First-principles data

Task: estimate the r²SCAN result for tetragonal GeLa₂Pd₃Si₄ [P4̄m2, #115].
Answer: spectral width of the hyperbolic regime 0.00 eV and mean imaginary dielectric constant ε₂ due to interband transitions at wavelengths of 800 to 2500 nm 33

Q: What does r²SCAN give for Ca2CrPt4Ge3 [P-4m2]?
A: The magnetization M is 0.00 μB per atom.

Q: What does r²SCAN give for PtCu2Zn [P4/mmm]?
A: The closest Cu–Cu contact distance is 2.61 Å and the closest Pt–Zn contact distance is 2.61 Å.

Task: estimate the r²SCAN result for orthorhombic AuLaPt [Pmma, #51].
Answer: E_f -1.02 eV atom⁻¹

Task: estimate the r2SCAN+rVV10 result for triclinic C₁₄H₁₂O₅ [P1̄, #2].
Answer: band gap pressure coefficient -70.7 meV/GPa, calculated hydrostatic deformation potential of the gap (dE_g/dlnV) 0.85 eV, calculated volume deformation potential of the minimum direct band gap 1.05 eV and modulus of hydrostatic compression 12.0 GPa

Task: estimate the r²SCAN result for orthorhombic Au₅K₃Tl [Imma, #74].
Answer: unscreened free-carrier plasma energy ħω_p 2.56 eV, minimum unscreened plasma energy over polarizations 2.05 eV, LSPR quality factor −ε′/ε″ (λ = 633 nm) 0.17, percentage of solar radiation absorbed by an opaque slab 46 %, light transmittance τv of a 10 nm layer 32 % and spectral width of the hyperbolic regime 0.00 eV

Q: What does r2SCAN+U give for turquoise (CuAl₆(PO₄)₄(OH)₈·4H₂O)?
A: The magnetization M is 0.02 μB per atom.

Task: estimate the r2SCAN+rVV10 result for K2Ga2Se3 [C2/m].
Answer: E_f -1.08 eV atom⁻¹

Q: What does r²SCAN give for SrPdAgIn [R3m]?
A: The lightness (L*) is 82, the redness (a*) is 0.00, the CIELAB yellow-blue coordinate b* is 20 and the chroma (C*ab) is 20.

Task: estimate the r2SCAN+rVV10 result for CsAlGeSe3 [Cmcm].
Answer: E_f -0.92 eV atom⁻¹

Task: estimate the r²SCAN result for orthorhombic CaEuIn₄Rh₂ [Amm2, #38].
Answer: volume per atom 22.6 Å³ per atom

Q: What does r2SCAN+rVV10 give for monoclinic BrCl₄K₅ [C2/m, #12]?
A: The E_hull is 3 meV/atom, the cohesion energy is 3.36 eV atom⁻¹ and the ρ is 2.22 g cm⁻³.